{"compound": "NaPd3Ge2", "space_group": "Imma", "system": "cadmium incorporated on the palladium sublattice (CdPd) (site 2 of 2), 1/18 substitution", "method": "HSE", "substitution energy [eV]": 2.03}
{"compound": "MoCr", "space_group": "Pm-3m", "system": "(110)-oriented surface, thickness t = 12.7 Å", "method": "HSE12s", "WF [eV]": 4.75}
{"compound": "CdHg4Se2Te3", "space_group": "I-4m2", "method": "r2SCAN+D4", "remark": "doubtful: it includes the strain energy of another functional's geometry", "formation energy per atom [eV/atom]": -0.26}
{"compound": "LiYCu2P2", "space_group": "P-3m1", "system": "(10-10)-oriented surface, thickness t = 13.6 Å", "method": "HSE", "remark": "doubtful: it includes the strain energy of another functional's geometry", "E_surf [J/m^2]": 1.53}